Calculated properties

Co2Pd6Ni (010) (space group Fmmm, No. 69), 11.1 Å film | PBEsol | N(E) within ~0.2 eV of EF 1.114 states/eV per atom | DOS spin polarization near EF -61.50 % | max. atomic spin moment ms 2.100 μ_B
Sc2BiSe (10-10) (space group R-3m, No. 166), 6.9 Å film | vdW-DF3-opt1 | N(E) within ~0.2 eV of EF 0.756 states/eV per atom
TaMo2B2 (space group P4/mbm) | r²SCAN | N(E) within ~0.2 eV of EF 0.438 states/eV per atom
SrRuZnP (space group P4/nmm, No. 129) | r²SCAN+D3(BJ)-ATM | N(E) within ~0.2 eV of EF 0.409 states/eV per atom
Hf2PbC MAX phase (11-20), 5.0 Å film | EV93 | N(E) within ~0.2 eV of EF 0.660 states/eV per atom
La2AsSe (001) (space group I4_1/amd, No. 141), 9.1 Å film | MS1 | N(E) within ~0.2 eV of EF 0.413 states/eV per atom
Hf3NbCN2 (space group I4mm), (100) surface, 4.5 Å film | HSE06 (remark: doubtful) | N(E) within ~0.2 eV of EF 0.346 states/eV per atom
SnSi3C2Ge2 (110) (space group Fmm2, No. 42), 7.4 Å film | r²SCAN | N(E) within ~0.2 eV of EF 0.191 states/eV per atom